Formula	Symmetry	Method	Theoretical band gap [eV]
Ba3 F2 O5 Sc2	I4/mmm, #139	HSE06	5.47
Br4 Fr1 K1 Mn1	P2_1/m, #11	r2SCAN+U+rVV10	3.99
C13H16O4	P-1, #2	HSE06	3.71
Cu2 Mn2 O7	Fdd2, #43	HSE06	2.33